{"compound": "Fe-Al compound Fe₃Al₄", "space_group": "C2/m, no. 12", "method": "DFT (r2SCAN)", "per-atom electron population of the occupied Fe(3d) states": 6.9, "centroid of the occupied Fe 3d PDOS (EF = 0) [eV]": -2.53, "per-atom electron population of the occupied Al(3p) states": 2.3, "centroid of the occupied Al 3p PDOS (EF = 0) [eV]": -3.91}